Simulation summary

La2Ir3PdAl4 in P-4m2 was studied in r²SCAN (remark: metallic, and in good metals electrons carry most of the heat), where its B/G equals 4.03, its longitudinal elastic wave velocity (vl) equals 4.31 km s⁻¹, its transverse wave speed cT equals 1.86 km s⁻¹, its Debye sound velocity vD equals 2.10 km s⁻¹, its Debye temp. equals 234 K and its minimum lattice thermal conductivity equals 0.63 W m-1 K-1.